The (1 1 1) face of Ga2Al3O8 [C2/m, monoclinic] (sites: 1) was studied in RPA, on RPBE's structures, where its ΔE_H* (RPA) equals -2.82 eV.

KAlMo2O8 [P-3m1, trigonal] was studied in r²SCAN+rVV10, where its mean atomic volume equals 15.2 A^3/atom.